compound; space group; case; functional; remark; γ_surf [J/m²]
Sr2MnO3F; P4/nmm; (100) surface, 7.6 Å film; optB88-vdW; "not the ground state; doubtful: it includes the strain energy of another functional's geometry"; 0.93
monoclinic RhAu3Cu4 (100) surface; C2/m; 4.0 Å slab; r²SCAN+SOC; doubtful: it includes the strain energy of another functional's geometry; 1.58
cubic Ca2NF (001) surface; Fd-3m; 12.3 Å slab; DFT-HSE06; -; 0.63
cubic AgSnSb (110) surface; F-43m; 9.5 Å slab; DFT-PBEsol; -; 0.56
tetragonal Zr5TaZn4 (110) surface; P4/mmm; 9.4 Å slab; r²SCAN+D3(BJ); -; 2.14
Rb2K2BeAs2; R-3m; (11-20) surface, 5.7 Å film; DFT-HSE06; -; 0.22
trigonal PtB (11-20) surface; P-3m1; 9.2 Å slab; DFT-PBEsol; -; 2.09
rhombohedral Cd3Zn2S2Se3 (11-20) surface; R3m; 6.1 Å slab; optPBE-vdW; doubtful: it includes the strain energy of another functional's geometry; 0.43
rhombohedral PdAu12In6 (0001) surface; R-3; 8.0 Å slab; DFT-r2SCAN; -; 0.52
monoclinic Rb4Au2O (010) surface; C2/m; 4.3 Å slab; vdW-DF-cx; doubtful: it includes the strain energy of another functional's geometry; 0.28
tetragonal BaNiAuP (101) surface; P4/nmm; 7.3 Å slab; GAM; doubtful: it includes the strain energy of another functional's geometry; 0.44
monoclinic Hf2Nb3C2N3 (100) surface; C2/m; 9.2 Å slab; r²SCAN+SOC; doubtful: it includes the strain energy of another functional's geometry; 3.67